DFT results

mBEEF predicts that a Sn atom occupying a Mn lattice site (next to 6 Te and 1 Ti) in rhombohedral Mn2TiCrTe6 in R3 (on 1 of 8 sublattice sites) has an average DOS within approximately ±0.4 eV of the Fermi level of 0.461 states/eV per atom, a DOS spin polarization near E_F of 6.05 %, a total magnetic moment per cell of 7.02 μB and a largest local magnetic moment (spin contribution) of 3.995 μB.
LAK gives Nb2V3Ru in Cmmm an average DOS within approximately ±0.4 eV of the Fermi level of 0.939 states/eV per atom.
DFT-PBEsol predicts that a neutral missing Ge atom in rhombohedral Mg4Ag3Ge in R-3m (32-site supercell) has an average DOS within approximately ±0.4 eV of the Fermi level of 0.309 states/eV per atom.
r2SCAN+rVV10 predicts that a Cr atom occupying a vanadium lattice site in rhombohedral Zr2TiVN4 in R3m (on 1 of 4 sublattice sites) (remark: doubtful: the cells may be in different spin or electronic states, so their differences needn't come from the stated change) has an average DOS within approximately ±0.4 eV of the Fermi level of 0.402 states/eV per atom.
DFT-HSE06 gives a Pb atom occupying an Ag lattice site in orthorhombic PtAg in Pmmn (on 1 of 16 sublattice sites) an average DOS within approximately ±0.4 eV of the Fermi level of 0.344 states/eV per atom.
DFT-r2SCAN gives Li substituting for Cu (site 5 of 5) in AgCu7 in P2/m (1 in 28) an average DOS within approximately ±0.4 eV of the Fermi level of 0.279 states/eV per atom.
DFT-HSE06 predicts that an Al atom occupying a Cu lattice site (site 2 of 2) in enargite-type Cu3SbS4 (on 1 of 12 sublattice sites) has an average DOS within approximately ±0.4 eV of the Fermi level of 0.108 states/eV per atom.
DFT-HSE06 gives an As atom occupying a Ge lattice site in trigonal Y3Al4Ge2 in P31m (on 1 of 6 sublattice sites) an average DOS within approximately ±0.4 eV of the Fermi level of 0.332 states/eV per atom.